First-principles data

- YCoHfN3 in Pmmn, No. 59: r2SCANh theoretical bandgap 1.08 eV
- LaCr3Sn in P21/m: DFT-r2SCAN atomic volume 20.9 Å³/atom
- Ca4Y4Mn2Fe2GaZr3O24 in Cc, No. 9: DFT-HSE06 theoretical bandgap 2.57 eV
- C14 Laves phase TaFe2: r2SCAN with spin-orbit coupling in second variation orbital moment m_L of the most magnetic atom calculated with r²SCAN 0.074 Bohr magnetons
- BaPdAl2O5 in Cmcm, No. 63: DFT-r2SCAN atomic volume 14.4 Å³/atom
- CrRuO5 in C2/c: r2SCAN+rVV10 site magnetic moment (max.) 0.56 Bohr magnetons, spontaneous magnetization 0.00 T, magnitude of the spin polarisation of the Fermi-level density of states 0.00 %, E(lowest non-FM order) − E(FM) -46 meV per magnetic atom
- orthorhombic BiTaO4: DFT-HSE06 enthalpy of formation -2.26 eV/atom
- Zn3AlCrN4 in P1, No. 1: DFT-r2SCAN enthalpy of formation -0.53 eV/atom